{"formula": "LaAl2SiSn", "sg": "P3m1", "xc": "hybrid DFT (HSE06)", "lowest optical phonon frequency at Γ (imaginary shown as negative) [1/cm]": 89.26}